Computed values

When the etch reaction ZnO(s) + 2 Hhfac(g) → Zn(hfac)2(g) + H2O(g) of bulk ZnO crystal (P63mc) is calculated with rev-vdW-DF2//r2SCAN+rVV10 (remark: only r2SCAN+rVV10 has a lab check's verdict; a structure isn't fully relaxed), the overall reaction energy per atom removed is 0.08 eV.
When the gas-phase reaction BiCl2(OEt) → BiCl2 + OEt is calculated with a collision-limit estimate on ωB97M-V//PBE0-D3(BJ) (remark: not checked against measurements), the log10 of an upper bound on the high-pressure rate constant in s⁻¹ (200 °C) is -7.5, the log10 of an upper bound on the high-pressure rate constant in s⁻¹ (300 °C) is -2.8 and the log10 of an upper bound on the high-pressure rate constant in s⁻¹ (400 °C) is 0.6.